We ran r2SCAN+rVV10 on Sc5Ge2Te2 in Cmce and found that its shear modulus is 47 GPa and its Young's modulus is 116 GPa.

We ran Boltzmann equation in r2SCAN, with Cu's mass set to 107.9 on GaInCuAgTe$_4$ in I-4 (temperature: 300, mass of: Cu, mass: 107.9) and found that its mean lattice thermal conductivity at 300 K by the Boltzmann equation in r2SCAN, with one element's mass changed is 3.35 W/(m K), its lattice thermal conductivity in its best direction at 300 K by the Boltzmann equation in r2SCAN, with one element's mass changed is 3.43 W/(m K), its lattice thermal conductivity in its worst direction at 300 K by the Boltzmann equation in r2SCAN, with one element's mass changed is 3.20 W/(m K), its ratio of the best direction's lattice thermal conductivity to the worst's at 300 K by the Boltzmann equation in r2SCAN, with one element's mass changed is 1.07, its mean lattice thermal conductivity with one isotope of each element at 300 K by the Boltzmann equation in r2SCAN, with one element's mass changed is 3.37 W/(m K) and its mean width of the phonons, as a share of their frequency, at 300 K by the Boltzmann equation in r2SCAN, with one element's mass changed is 2.56 %.

We ran HSE06 with spin-orbit coupling where it matters, at 300 K on In$_3$AsS$_3$ in Cm and found that its density-of-states mass of the electrons in HSE06 is 0.16 mₑ.

We ran r2SCAN, with independent particles on Ni6H in P-3m1 and found that its film's extinction coefficient k at 193 nm is 1.67 and its film's refractive index n at 193 nm is 1.21.